orthorhombic FeSi2: theory against experiment

### Static dielectric constant
| source | value | notes |
|---|---|---|
| DFT-r2SCAN | 39.1 | calculated |
| measured | 31 | β, direct measurement |

### Lattice thermal conductivity at 300 K
| source | value | notes |
|---|---|---|
| Boltzmann equation in the hybrid HSE06 | 29.03 W/(m K) | calculated |
| DFT-r2SCAN | 27 W/(m K) | calculated |
| Boltzmann equation in r2SCAN | 26.91 W/(m K) | calculated |
| measured | 11.7 W/(m K) | thermal conductivity, 298 K |
| measured | 4 W/(m K) | thermal conductivity, 300 K |
| measured | 12 W/(m K) | thermal conductivity, thermoelectric material |
| measured | 12.2 W/(m K) | thermal conductivity, polycrystal, 293 K |

### Young's modulus
| source | value | notes |
|---|---|---|
| DFT-PBEsol | 333 GPa | calculated |
| MACE-MPA-0 (machine-learned potential) | 256.8 GPa | calculated |
| DFT-r2SCAN | 354 GPa | calculated |
| r2SCAN+rVV10 | 358 GPa | calculated |
| measured | 205 GPa | - |

### Electronic dielectric constant
| source | value | notes |
|---|---|---|
| DFT-r2SCAN | 21 | calculated |
| r2SCAN shifted to the HSE06 gap | 17.6 | calculated |
| measured | 31.4 | - |

### Bulk modulus
| source | value | notes |
|---|---|---|
| r2SCAN+rVV10 | 200 GPa | calculated |
| DFT-PBEsol | 195 GPa | calculated |
| MACE-MPA-0 (machine-learned potential) | 157.3 GPa | calculated |
| DFT-r2SCAN | 197 GPa | calculated |
| measured | 243.5 GPa | - |

### Direct gap
| source | value | notes |
|---|---|---|
| DFT-PBEsol | 0.79 eV | calculated |
| DFT (LDA) | 0.76 eV | calculated |
| MS2 | 1.30 eV | calculated |
| DFT-PBE | 0.75 eV | calculated |
| WC | 0.79 eV | calculated |
| PBE0 | 2.44 eV | calculated |
| PBEsol0 | 2.45 eV | calculated |
| DFT-r2SCAN | 1.02 eV | calculated |
| GW (G0W0@r2SCAN) | 1.20 eV | calculated |
| r2SCANh | 1.63 eV | calculated |
| DFT-HSE06 | 1.69 eV | calculated |
| PBEsol+SOC | 0.74 eV | calculated |
| vdW-DF3-opt2 | 0.73 eV | calculated |
| BLYP | 0.48 eV | calculated |
| measured | 0.89 eV | smallest direct gap, β, 85 K, optical measurements |
| measured | 0.87 eV | smallest direct gap, β, 77 K, optical measurements |